iron aluminum oxide FeAl2O4 [Fd-3m, cubic], (100) surface by RPBE => adsorption energy of atomic hydrogen at the GGA-RPBE level -0.31 eV, adsorption energy of atomic chlorine at the GGA-RPBE level -1.92 eV, hydrogen adsorption energy minus chlorine adsorption energy calculated with the RPBE functional 1.61 eV
yttrium nickel ruthenium oxide Y2NiRuO6 [P21/c, monoclinic] by DFT (r2SCAN) => site magnetic moment (max.) 1.57 Bohr magnetons, magnetisation μ0M 0.00 T, FM stabilisation energy against the most favourable competing order -43 meV per magnetic atom